Computed values

InAl2Sb3 [P3m1], (11-20) slab, 6.7 Å thin film by HSE06@PBE → ionization potential 5.12 eV